First-principles data

[optPBE-vdW] TaV2W2Si10 (#139) (remark: doubtful: it includes the strain energy of another functional's geometry): energy of formation = -0.2 eV/atom
[PBEsol] BiScCl6 (#148): energy of formation = -1.6 eV/atom
[SCAN+rVV10] LuTiZr6 (#187) (remark: doubtful: it includes the strain energy of another functional's geometry): energy of formation = 0.0 eV/atom
[SG4] stannite Cu2HgGeS4 (remark: doubtful: it includes the strain energy of another functional's geometry): energy of formation = -0.3 eV/atom